With DFT (r2SCAN), we obtain for PdP$_{4}$ [P2$_{1}$/c] (remark: metallic, and in good metals electrons carry most of the heat) a bulk over shear modulus of 2.44, a longitudinal sound speed of 5.72 km/s, a transverse sound speed of 2.94 km/s, a mean sound speed of 3.30 km/s, a Debye temperature of 382 K and a minimum lattice thermal conductivity of 0.98 W/(m K).
With DFT (r2SCAN), we obtain for ordered Ti$_{3}$In$_{0.5}$Al$_{0.5}$ [P-6m2] (remark: metallic, and in good metals electrons carry most of the heat) a bulk over shear modulus of 2.41, a longitudinal sound speed of 5.75 km/s, a transverse sound speed of 2.97 km/s, a mean sound speed of 3.33 km/s, a Debye temperature of 382 K and a minimum lattice thermal conductivity of 0.97 W/(m K).